Simulation summary

At the r²SCAN level, the (110) facet of TiNbWAl [P4mm] (film 4.6 angstroms in thickness) shows a surface energy σ of 2.35 J/m².